Computed values

Within dielectric-dependent r2SCAN hybrid on r2SCAN geometries, the 30° Shockley partial dislocation in BP (F-43m, cubic) (Burgers vector 1/6⟨112⟩, line along ⟨110⟩, glide plane (111), core structure: shuffle set, without the glide set's core column, dipole array with cores 15 Å apart) (remark: not checked against measurements) is found to have a total energy per unit length of dislocation line, E_core + Eel + ESF, B/P core average of 1.564 eV/Å. Within RPBE on rescaled r2SCAN geometries, a free-standing 0.4 nm thick (001) film of Mo2N (I41/amd) (6 atomic layers) (remark: this method missed its lab check on elements' work functions) is found to have a Φ of 3.41 eV. atomic S on the Ni/Si-terminated NiSi(111) surface (axes b < a < c, 1.3 S atoms/nm², most stable site) was studied in rev-vdW-DF2, where its h_S above the clean-surface top atomic plane equals 1.06 Å, its distance from the sulfur atom to its nearest silicon neighbor equals 2.21 Å, its distance from the sulfur atom to its nearest nickel neighbor equals 2.51 Å and its atoms-in-molecules (AIM) charge of sulfur equals -1.05 e. the gas-phase reaction HCOOH → CO2 + H2 was studied in rev-vdW-DF2//PBE0-D3(BJ) (remark: the same calculation in ωB97M-V missed its lab check on main-group barriers), where its ΔH‡ at 298 K for one step equals 248.5 kJ/mol. The reaction Hf* + 4 F* + 3 CH4(g) → HfF(CH3)3(g) + 3 HF(g) at the added Hf atom (originally bonded to 6 F) on HfF4(100) with one added HfF4 unit (1.52 nm² cell) was studied in rev-vdW-DF2//r2SCAN+rVV10 (remark: r2SCAN+rVV10 missed its lab check on which materials etch), where its energy change of the overall reaction per etched atom equals 8.44 eV. the Mn + Ir system (two neutral atoms in free space) (lowest electronic state found, relative to the separate atoms) was studied in scalar-relativistic r2SCAN (remark: not checked against measurements), where its V(r = 0.7 Å) equals 710.4 eV, its V(r = 0.8 Å) equals 399.1 eV and its V(r = 0.9 Å) equals 231.2 eV. the gas-phase addition pathway from MoOCl4 + SiH2Cl2 to Mo(SiH2ClO)Cl5 was studied in ωB97X-D3(BJ), where its d(Si–Cl) of the broken bond in the product equals 3.78 Å, its Mayer bond order of the broken Si-Cl bond in the product equals 0.00, its length of the newly formed Mo–Cl bond in the product equals 2.29 Å, its Mayer bond index for the Mo-Cl bond formed in the product equals 1.15, its length of the newly formed Si–O bond in the product equals 1.69 Å and its Mayer bond index for the Si-O bond formed in the product equals 0.88. Within detailed balance with unit sticking on RPBE//rev-vdW-DF2, CH3CHNCH3 adsorbed on Al/Sc-terminated Al3Sc(111) (remark: the same calculation in rev-vdW-DF2 missed its lab check on binding energies) is found to have a log10(k_des/s⁻¹) at 200 °C of 12.3, a log10(k_des/s⁻¹) at 300 °C of 13.3 and a log10(k_des/s⁻¹) at 400 °C of 14.0. Within harmonic transition-state theory on optB88-vdW//rev-vdW-DF2, the Ir(111) surface reaction step Zn(C2H5)2(s) + IrF6(s) → Zn(C2H5)2F(s) + IrF5(s), with (s) denoting an adsorbed surface species (remark: the same calculation in rev-vdW-DF2 missed its lab check on barriers; the path may rise further; only an estimate, as no saddle converged; a reactant or product has no intact minimum) is found to have a log10(kf/s⁻¹) at 200 °C, per site at unit coverages of 7.0, a log10(kf/s⁻¹) at 300 °C, per site at unit coverages of 8.0 and a log10(kf/s⁻¹) at 400 °C, per site at unit coverages of 8.7. the gas-phase dissociative electron attachment e⁻ + [AlMe2Cl]2 → AlMe2Cl⁻ + AlMe2Cl was studied in B2GP-PLYP-D3(BJ)//ωB97X-D3(BJ) (remark: not checked against measurements), where its thermochemical threshold at 0 K equals 1.05 eV. Within r2SCAN+rVV10, aluminum and tantalum co-doped tetragonal-phase HfO2 (P42/nmc), at 12.5% and 12.5% of cation sites, respectively (stress-free, one quasi-random Hf24Al4Ta4O64 cell) (remark: not checked against measurements; the tetragonal cell is distorted, and is tetragonal only on average) is found to have a smallest of the three pseudocubic lattice parameters of 4.996 Å, a bpc (apc ≤ bpc ≤ cpc) of 5.031 Å and a max(apc, bpc, cpc) of 5.216 Å. anatase-phase TiO2 with 2 Al substituted for Ti and 1 O atom removed in a cell of 8 formula units (lowest arrangement found, (101) film at +2% biaxial strain, space group P-1, the ideal anatase cell's axes) was studied in DFT-LDA (remark: not checked against measurements; for one orientation of the dopants), where its a equals 3.332 Å, its b lattice parameter equals 3.649 Å, its c-axis length equals 10.360 Å, its V/f.u. equals 30.51 Å^3 and its largest deviation of α, β or γ from 90° equals 13.2 degrees. Within one-shot HSE06 on r2SCAN+rVV10 orbitals and geometries, a free-standing (001) film of 6 cation layers cut from antipolar orthorhombic (Pbca) HfO2 (indexed on a 10.0 × 5.2 × 5.0 Å cell, with 2 H2O taken up on each face per 52 Å² cell) (remark: not checked against measurements; sensitive to the arrangement of H) is found to have an ionisation potential shift relative to the clean slab (measured from the bulk valence band maximum, averaged over the two faces) of -0.56 eV. Within r2SCAN-D4//ωB97X-D3(BJ), the gas-phase dissociative electron attachment e⁻ + GaMe2(OH) → GaMe(OH)⁻ + CH3 (remark: not checked against measurements) is found to have a thermochemical threshold at 0 K of 1.67 eV. Within ωB97M-V/SMD//B3LYP-D4, the aqueous cleavage of the Hf-O bond of Hf(OH)3-OY(OH)2(H2O) (a cluster model of doped or mixed HfO2) by OH⁻ (3 further explicit waters, etchant at 1 mol/L, hydrolysis) (remark: this method missed its lab check; includes the metal's uptake of water; the metal may hold too few waters; forms with a further bridge, which can be much lower, were left out) is found to have an electronic energy of the reactant complex relative to the isolated reactants of -207.6 kJ/mol, a transition-state electronic energy for Hf–O bond cleavage relative to separated reactants of -152.6 kJ/mol and an E_elec(PC) rel. to isolated reactants of -154.2 kJ/mol. Within HSE, a Si atom (bonded to 3 O at 1.63 to 1.65 Å and 1 Si at 2.40 Å; 1.5 Å from the defect's centre; 1.3 Å into the amorphous SiO2 from the interface) at an O vacancy (charge 0; 2.7 Å into the amorphous SiO2 from the interface) in a stack of SiO2 on Si(001) (model 3) (remark: one small model of the interface) is found to have a net charge on Si from ground-state IAO population analysis of 1.37 e. Within r²SCAN, an H atom (neighbours In at 1.81 Å (which has 5 O), In at 2.11 Å (4 O); nearest O at 2.63 and 2.69 Å) at an O vacancy holding one H (charge 0; as H on metal; the missing O was bonded to 3 In and 1 Ga; nearest metals In at 1.8 Å, In at 2.4 Å, Ga at 2.5 Å, In at 3.5 Å and In at 3.6 Å) in amorphous In-Ga-Zn oxide (In:Ga:Zn = 2:1:1) (remark: a learned potential made the glass; this form is never the stable one in HSE06) is found to have a s contribution to the local spin moment in the PAW sphere of 0.005 electrons. Within ωB97X-D3(BJ), the homogeneous gas-phase protolytic reaction between Ga(C2H5)3 and HCOOH producing Ga(C2H5)2(HCOO) and C2H6 is found to have an entropy of activation at 298 K with respect to the free reactants (singlet channel, 1 bar standard state) of -187.6 J/(mol K) and a ΔE_ZPE (singlet TS minus separated reactants) of -1.7 kJ/mol. Within r²SCAN, InAs (F-43m) with Al on 6.25% of the In sites (1.1×10²¹ cm⁻³) (periodic array of neutral dopants, at the undoped r2SCAN+rVV10 lattice, no spin-orbit coupling) (remark: the same calculation in HSE06 missed its lab check) is found to have a calculated bandgap shift upon doping, measured between the host-like band edges of 0.064 eV. gaseous TiHCl2 (name: dichlorohydridotitanium) was studied in ωB97M-V//ωB97X-D3(BJ) (remark: not checked against measurements), where its vertical ionization potential equals 9.29 eV, its vertical electron affinity EA_v equals 1.55 eV, its AEA equals 1.90 eV and its negative-ion vertical detachment energy equals 2.25 eV. Within HSE, a carbon–vacancy defect pair (CN–VN) in wurtzite AlN (charge -1, spin 1/2, about Cs symmetry, nucleus: N with 4 Al at 1.87 to 1.90 Å, 1.9 Å from the atom with the most spin, mean of 2 alike) is found to have an isotropic hyperfine parameter A_iso of ¹⁴N of 15.2 MHz, a dipolar hyperfine coupling T of ¹⁴N (A∥ = A_iso + 2T) of 1.52 MHz, a ¹⁴N quadrupole coupling constant e²qQ/h of -0.13 MHz, an EFG asymmetry parameter η of 0.69, a N↑ − N↓ in the atom's Voronoi cell of 0.034 electrons and an atomic s spin population ρs (PAW sphere) of 0.005 electrons. Within HSE06-D3(BJ)//r2SCAN+rVV10, the reaction OH* + phenol → OPh* + H2O on amorphous Al2O3 with 7.2×10¹⁴ OH/cm² (1.11 nm² cell) (remark: not checked against measurements; one patch of a glass that a learned potential made; the slab has a lower form) is found to have an energy change of reaction from isolated reactants to adsorbed products of -0.76 eV. tetragonal (P42/nmc) Hf0.5Zr0.5O2 doped with 6.25 at.% Ti (cation basis) (clamped to the polar phase's (111) plane at -3% biaxial strain, in its own lowest orientation, one quasi-random Hf15Zr15Ti2O64 cell) was studied in GGA-PBEsol (remark: the same calculation in r2SCAN+rVV10 missed its lab check; the tetragonal cell is distorted, and is tetragonal only on average; linear only in small fields), where its direction-averaged clamped-strain static permittivity equals 25.8, its static permittivity normal to the film at fixed strain, with its fourfold axis at about 55° to the film's normal equals 23.8, its minimum principal value of the static relative permittivity tensor at fixed strain equals 17.7, its middle principal static relative permittivity at fixed strain equals 28.4 and its largest principal static εr at constant strain equals 31.2. Within PBEsol on r2SCAN+rVV10 geometries, a vacuum-separated ZrO2 (111) slab containing 5 cation planes and constructed from the non-centrosymmetric orthorhombic structure (space group Pca2_1) (polar axis c, with 5 H2O taken up on each face per 46 Å² cell) (remark: not checked against measurements; includes the effect of the field from its faces' net charge) is found to have a surface excess energy per unit area relative to the parent crystal and gaseous H2O at 0 K, averaged over both sides of -0.547 J/m2 and a ΔE vs. bulk m-phase (P21/c) and free H2O at 0 K of -103.9 meV per cation. Within r2SCAN with semicore states, an O atom (bonded to 1 In and 2 Zn at 1.92 to 2.11 Å) in amorphous oxide with a metal composition of In:Ga:Zn = 1:1:2 (defect-free, quenched sample 4) (remark: such values missed their lab check; a learned potential made the glass) is found to have an oxygen-17 quadrupolar coupling C_Q of -1.51 MHz. CaPt2 (P63/mmc, hexagonal) (r2SCAN structure) was studied in r2SCAN+SOC + Boltzmann transport with a constant mean free path (remark: the same calculation in r2SCAN missed its lab check; a component's sign depends on the scattering that is assumed), where its ordinary low-field Hall coefficient RH for B ∥ a at 295 K (negative for electrons) equals -8.51 ×10⁻¹⁰ m³/C, its low-field ordinary Hall coeff. (295 K, B ∥ c, n-type negative) equals -3.96 ×10⁻¹⁰ m³/C and its 295 K ordinary Hall coeff. (low field, avg. over directions, − for electrons, + for holes) equals -6.99 ×10⁻¹⁰ m³/C. CCO on the (0001) surface of cobalt was studied in r2SCAN+rVV10//rev-vdW-DF2 (remark: the same calculation in rev-vdW-DF2 missed its lab check), where its formation energy (gas-phase references: CH4, H2O, H2) equals 3.49 eV. Within r2SCAN+rVV10, polar orthorhombic (Pca21) ZrO2 with Lu on 6.25% of the cation sites and Ta on 6.25% of the cation sites (stress-free, one quasi-random Zr28Lu2Ta2O64 cell, uniform polarization reversal through the tetragonal structure) (remark: not checked against measurements; probably an upper bound) is found to have an activation barrier for ferroelectric switching of 42.0 meV per formula unit. Within r²SCAN, O vacancy in amorphous In–Ga–O with a cation ratio In:Ga of 1:2 (180-atom sample no. 7, Fermi level at the conduction band minimum, against ½O2) (remark: a learned potential made the glass; not checked against measurements) is found to have a formation energy of the energetically most favourable site, charge +2 of 1.98 eV and a formation energy of the energetically most favourable site, charge 0 of 2.57 eV. An O atom (bonded to 1 In and 3 Zn; 4.00 Å from the defect) at interstitial H (charge -1; as a hydroxyl; nearest metals Zn at 2.6 Å, In at 2.6 Å, In at 2.7 Å, Ga at 3.0 Å and Ga at 3.1 Å) in amorphous oxide with a metal composition of In:Ga:Zn = 1:3:2 was studied in LAK on r2SCAN geometries (remark: such values missed their lab check; a learned potential made the glass; metals trap two of the electrons, and in HSE06 such forms are almost never as stable as charge +1; the sign means little, as η is near 1), where its oxygen-17 quadrupolar coupling C_Q equals -2.22 MHz. Within a mean-field microkinetic model on rev-vdW-DF2 (worse than guessing on published processes), the Rh(C2H4)2(acac)/CH3CH2OH thermal ALD process for Rh on Rh(111) (doses: 10 Pa for 2 s then 100 Pa for 10 s, with 5 s purges, acac: acetylacetonate) (remark: this model missed its lab check; the model has no sink for the precursor's carbon, so any that stays limits growth; saturation is unsure, as dense layers rebuild the surface; no growth of Rh, with solid C favoured; that may be false, as this functional puts deposition too far uphill) is found to have a net Rh growth per cycle at 100 °C of 0.00 atoms/nm², a net Rh growth per cycle at 200 °C of 0.00 atoms/nm², a net Rh growth per cycle at 300 °C of 0.0058 atoms/nm² and a net Rh growth per cycle at 400 °C of 0.019 atoms/nm². An O atom (bonded to 2 In and 2 Zn; 3.01 Å from the defect) at an O vacancy holding two H (charge 0; as two H on metals; the missing O was bonded to 1 In, 1 Ga and 1 Zn; nearest metals Ga at 1.7 Å, Zn at 1.8 Å, In at 2.7 Å, Zn at 2.8 Å and In at 3.5 Å) in underdense amorphous InGaZnO4 of density 5.24 g/cm³ was studied in LAK on r2SCAN geometries (remark: such values missed their lab check; a learned potential made the glass), where its oxygen-17 quadrupolar coupling C_Q equals 3.01 MHz.